Calculated properties

formula  case  theory  remark  most stable defect charge state with the Fermi energy at the valence-band maximum of GaN [e]  q (EF at GaN CBM) [e]
a Ga dangling bond (backed by three N) near the interface of Si3N4 on GaN(1-100)  0.6 Å into the GaN from interface 1  TASK  one site in one model; shallow levels aren't counted  1  0.00
vacant O site near the boundary between Al2SiO5 and GaN(0001)  Al2SiO5/GaN interface #2 (N-polar, (000-1)), 1.1 Å on the amorphous Al2SiO5 side  HSE06  one site in one model; shallow levels aren't counted; a lower structure may be missing  2  0.00